Computed values

According to a learned potential (on structures that it relaxed and DFT didn't), Sc5S6 (C2/m) (ion: He, by: interstitial, directions: 1) has a MLIP migration barrier of interstitial He along the lowest-energy path of 2.67 eV.

At the a learned potential (on structures that it relaxed and DFT didn't) level, alpha-SrSiO3 (ion: He, by: interstitial, directions: 1) shows a MLIP migration barrier of interstitial He along the lowest-energy path of 1.15 eV.